| Crystal | Symmetry | Case | Functional | Remark | Average first-shell bond length around the Pb site [Å] |
|---|---|---|---|---|---|
| Pb<sub>2</sub>CGe | #6 | - | DFT (PBEsol) | - | 2.962 |
| GePb<sub>4</sub>C | #8 | - | DFT (PBEsol) | - | 2.874 |
| ordered PbGeSe<sub>1.5</sub>Te<sub>0.5</sub> | #6 | - | rev-vdW-DF2 | - | 3.297 |
| Pb<sub>2</sub>SiC | #8 | - | r2SCAN meta-GGA | - | 2.771 |
| Pb7C | Amm2 | - | r2SCAN meta-GGA | doubtful: the result may have an error that comes from the set-up or the analysis | 3.042 |
| Pb<sub>3</sub>SiS | #156 | at 2 GPa | DFT (PBEsol) | doubtful | 3.265 |
| Pb<sub>6</sub>SSe<sub>2</sub>Te<sub>3</sub> | #5 | - | DFT (PBE) | doubtful: the result may have an error that comes from the set-up or the analysis | 3.129 |
| ordered PbS<sub>0.25</sub>Se<sub>0.25</sub>Te<sub>0.5</sub> | #6 | - | rVV10 | - | 3.054 |
| Pb<sub>2</sub>SeCTe<sub>5</sub> | #156 | - | rev-vdW-DF2 | doubtful: the result may have an error that comes from the set-up or the analysis | 3.187 |